- B20 NiSi, (001) face, film thickness 6.8 Å: DFT-PBEsol work function 4.68 eV; vs experiment: NiSi (Pnma): work function 4.82 eV
- TaNbN (P3m1), (11-20) face, film thickness 6.2 Å: BLYP work function 2.89 eV
- Si$_3$C, film with its surfaces parallel to the (11-20) planes, ~8 Å thick, outermost Si replaced by Sn: DFT-PBE work function 3.96 eV
- CdSe (Fm-3m), (110) face, film thickness 9.9 Å: DFT-PBE work function 4.85 eV